Task: estimate the DD-PBE0 on HSE06 geometries result for the O vacancy neighboring a Hf-for-Ge substitution (VO–HfGe) in hexagonal GeO₂ (charge +1, spin 1/2, about C1 symmetry, nucleus: Hf with 5 O at 1.88 to 2.40 Å, part of the defect, 4.49 Å from the atom with the most spin) (remark: this charge is never the stable one; the isotropic part lacks core polarization).
Answer: ¹⁷⁷Hf isotropic hyperfine parameter a_iso -0.03 MHz and ¹⁷⁷Hf dipolar HFC A_dip (A∥ = A_iso + 2A_dip) 0.02 MHz

Q: What does PBEsol on HSE06 geometries give for an Ir-for-Hf substitution (IrHf) in monoclinic HfO₂ (charge -2, spin 1/2, about C1 symmetry, nucleus: Hf with 7 O at 2.05 to 2.27 Å and 1 Ir at 2.85 Å, 2.85 Å from the atom with the most spin) (remark: hardly checked against measurements for such a metal; this charge is never the stable one; the isotropic part lacks core polarization)?
A: The ¹⁷⁷Hf isotropic hyperfine parameter a_iso is -4.71 MHz and the ¹⁷⁷Hf dipolar HFC A_dip (A∥ = A_iso + 2A_dip) is -0.41 MHz.

Q: What does DD-PBE0 on HSE06 geometries give for a Hf-for-Si substitution neighboring a C-for-Si substitution (HfSi–CSi) in alpha-quartz SiO₂ (P3₂21) (charge +1, spin 1/2, about C1 symmetry, nucleus: Hf with 4 O at 1.89 to 2.04 Å, part of the defect, 2.94 Å from the atom with the most spin) (remark: the isotropic part lacks core polarization)?
A: The ¹⁷⁷Hf isotropic hyperfine parameter a_iso is -0.87 MHz and the ¹⁷⁷Hf dipolar HFC A_dip (A∥ = A_iso + 2A_dip) is -0.09 MHz.

Task: estimate the r2SCAN on HSE06 geometries result for a Bi-for-Hf substitution (BiHf) in hafnon (HfSiO₄) (charge 0, spin 1/2, about D2d symmetry, nucleus: Hf with 8 O at 2.10 to 2.29 Å, 3.65 Å from the atom with the most spin, mean of 4 alike) (remark: the isotropic part lacks core polarization).
Answer: ¹⁷⁷Hf isotropic hyperfine parameter a_iso -4.38 MHz and ¹⁷⁷Hf dipolar HFC A_dip (A∥ = A_iso + 2A_dip) -0.15 MHz

Q: What does PBEsol on HSE06 geometries give for the Ga vacancy neighboring a Hf-for-Ga substitution (VGa–HfGa) in beta-Ga₂O₃ (charge 0, spin 1, on the Ga site with 4 O at a mean 1.84 Å and the Ga site with 4 O at a mean 1.84 Å, about C2h symmetry, nucleus: Hf with 6 O at 2.06 Å, part of the defect, 3.68 Å from the atom with the most spin) (remark: the isotropic part lacks core polarization)?
A: The ¹⁷⁷Hf isotropic hyperfine parameter a_iso is -0.66 MHz and the ¹⁷⁷Hf dipolar HFC A_dip (A∥ = A_iso + 2A_dip) is 0.09 MHz.

Q: What does PBEsol on HSE06 geometries give for the O vacancy neighboring a Sc-for-Hf substitution (VO–ScHf) in ordered Hf₀.₅Zr₀.₅O₂ (Pc) (polar orthorhombic phase, Hf and Zr in alternate (001) planes, charge +2, spin 1/2, on the O site with 2 Hf and 1 Zr at a mean 2.11 Å, about C1 symmetry, nucleus: Hf with 7 O at 2.06 to 2.26 Å, 3.16 Å from the atom with the most spin) (remark: the isotropic part lacks core polarization)?
A: The ¹⁷⁷Hf isotropic hyperfine parameter a_iso is -2.08 MHz and the ¹⁷⁷Hf dipolar HFC A_dip (A∥ = A_iso + 2A_dip) is 0.50 MHz.